Calculated properties

MnNi2CdSb2 (space group I-42d), (110) surface by r²SCAN → work function Φ 4.48 eV
PdY$_{2}$ (space group #62), (012) slab by PBEsol → work function Φ 3.16 eV
Zr3NiSi3 (space group C2/m), (10-1) surface, no spin by r²SCAN → work function Φ 3.54 eV
BaMgIr (space group P4/nmm), (001) surface by r²SCAN → work function Φ 2.00 eV